Computed values

Formula & Theory & Remark & Result \\
\hline
single ruthenium adatom on Cu(111) whose surface layer is a quarter Si & r2SCAN+rVV10 & functionals disagree on its spin; the added element's arrangement is assumed & d(ad–Si), shortest, most stable site 2.19 Å; adatom height at the lowest-energy site, relative to the outermost atom of the clean surface 1.63 Å; Bader charge at the lowest-energy site -0.54 e; unsigned Hirshfeld spin moment of the adatom in its ground-state adsorption site 1.64 Bohr magnetons \\
a single Ru adatom on W(110) with Si in a quarter of its top layer & r2SCAN+rVV10 & the added element's arrangement is assumed & d(ad–Si), shortest, most stable site 2.28 Å; adatom height at the lowest-energy site, relative to the outermost atom of the clean surface 1.38 Å; Bader charge at the lowest-energy site -0.93 e; unsigned Hirshfeld spin moment of the adatom in its ground-state adsorption site 0.51 Bohr magnetons \\
single copper adatom on Ru(0001) whose surface layer is a quarter Si & PBEsol & the added element's arrangement is assumed & d(ad–Si), shortest, most stable site 2.26 Å; adatom height at the lowest-energy site, relative to the outermost atom of the clean surface 1.68 Å; Bader charge at the lowest-energy site -0.07 e; unsigned Hirshfeld spin moment of the adatom in its ground-state adsorption site 0.00 Bohr magnetons \\
single Ru adatom on bare C54-TiSi2(001) & r2SCAN+rVV10 & probably depends on the cell's size; the thin slab distorts; the surface is metastable, as it has a lower form & minimum adatom–Si distance at the TS of the lowest-barrier hop 2.19 Å; saddle-point height over the outermost atom of the clean surface, lowest-energy hopping path 1.41 Å; net atomic charge from Bader analysis at the saddle of the easiest hop -1.01 e; absolute Hirshfeld spin moment of the adatom at the saddle point of the easiest hop 0.00 Bohr magnetons \\
single ruthenium adatom on Ta(110) whose surface layer is a quarter Si & r2SCAN+rVV10 & the added element's arrangement is assumed & d(ad–Si), shortest, most stable site 2.33 Å; adatom height at the lowest-energy site, relative to the outermost atom of the clean surface 1.19 Å; Bader charge at the lowest-energy site -1.19 e; unsigned Hirshfeld spin moment of the adatom in its ground-state adsorption site 0.00 Bohr magnetons \\